{"formula": "Cs2PoBr6", "sg": "Fm-3m", "case": "hole transport", "xc": "r2SCAN + SOC", "Seebeck coefficient at 900 K (doping 1e+18 per cm³) [μV/K]": 775, "Seebeck coefficient at 900 K (doping 1e+19 per cm³) [μV/K]": 576, "Seebeck coefficient at 900 K (doping 1e+20 per cm³) [μV/K]": 377, "Seebeck coefficient at 900 K (doping 1e+21 per cm³) [μV/K]": 177}
{"formula": "K2Na(NH2)3", "sg": "P42/m", "case": "holes", "xc": "HSE06 + SOC", "remark": "The holes are so heavy that they may hop rather than move in bands, which the calculation assumes", "Seebeck coefficient at 900 K (doping 1e+18 per cm³) [μV/K]": 837, "Seebeck coefficient at 900 K (doping 1e+19 per cm³) [μV/K]": 639, "Seebeck coefficient at 900 K (doping 1e+20 per cm³) [μV/K]": 441, "Seebeck coefficient at 900 K (doping 1e+21 per cm³) [μV/K]": 244}
{"formula": "SrCa2F6", "sg": "I4/mmm", "case": "electrons", "xc": "r2SCAN + SOC", "Seebeck coefficient at 900 K (doping 1e+18 per cm³) [μV/K]": -570, "Seebeck coefficient at 900 K (doping 1e+19 per cm³) [μV/K]": -372, "Seebeck coefficient at 900 K (doping 1e+20 per cm³) [μV/K]": -185, "Seebeck coefficient at 900 K (doping 1e+21 per cm³) [μV/K]": -52}
{"formula": "ordered W0.5Mo0.5O3", "sg": "Amm2", "case": "hole transport", "xc": "r2SCAN + SOC", "Seebeck coefficient at 900 K (doping 1e+18 per cm³) [μV/K]": 825, "Seebeck coefficient at 900 K (doping 1e+19 per cm³) [μV/K]": 626, "Seebeck coefficient at 900 K (doping 1e+20 per cm³) [μV/K]": 428, "Seebeck coefficient at 900 K (doping 1e+21 per cm³) [μV/K]": 230}
{"formula": "indium telluride In7Te10", "sg": "R32", "case": "conduction-band electrons", "xc": "hybrid DFT (HSE06)", "Seebeck coefficient at 900 K (doping 1e+18 per cm³) [μV/K]": -693, "Seebeck coefficient at 900 K (doping 1e+19 per cm³) [μV/K]": -495, "Seebeck coefficient at 900 K (doping 1e+20 per cm³) [μV/K]": -299, "Seebeck coefficient at 900 K (doping 1e+21 per cm³) [μV/K]": -106}
{"formula": "strontium tin oxide Sr4Sn4O11", "sg": "Pm", "case": "hole transport", "xc": "r2SCAN + SOC", "remark": "The undoped crystal's own electrons and holes change the coefficient by 10 μV/K or more up to 10¹⁹ per cm³ at 600 K and up to 10²⁰ at 900 K, and the second set's often at heavier doping and lower temperature too. Those values, of which some even have their sign reversed, hang on the gap, and on giving electrons and holes the same relaxation time. r2SCAN usually makes a gap too narrow. HSE06 gives these bands a gap of 0.64 eV", "Seebeck coefficient at 900 K (doping 1e+18 per cm³) [μV/K]": -133, "Seebeck coefficient at 900 K (doping 1e+19 per cm³) [μV/K]": -51, "Seebeck coefficient at 900 K (doping 1e+20 per cm³) [μV/K]": 235, "Seebeck coefficient at 900 K (doping 1e+21 per cm³) [μV/K]": 92}
{"formula": "silver magnesium aluminum selenide AgMg2AlSe4", "sg": "I-42m", "case": "hole transport", "xc": "HSE06 + SOC", "Seebeck coefficient at 900 K (doping 1e+18 per cm³) [μV/K]": 813, "Seebeck coefficient at 900 K (doping 1e+19 per cm³) [μV/K]": 615, "Seebeck coefficient at 900 K (doping 1e+20 per cm³) [μV/K]": 416, "Seebeck coefficient at 900 K (doping 1e+21 per cm³) [μV/K]": 217}
{"formula": "BaGeTeO6", "sg": "P-31c", "case": "holes", "xc": "r2SCAN + SOC", "remark": "The holes are so heavy that they may hop rather than move in bands, which the calculation assumes", "Seebeck coefficient at 900 K (doping 1e+18 per cm³) [μV/K]": 873, "Seebeck coefficient at 900 K (doping 1e+19 per cm³) [μV/K]": 675, "Seebeck coefficient at 900 K (doping 1e+20 per cm³) [μV/K]": 476, "Seebeck coefficient at 900 K (doping 1e+21 per cm³) [μV/K]": 278}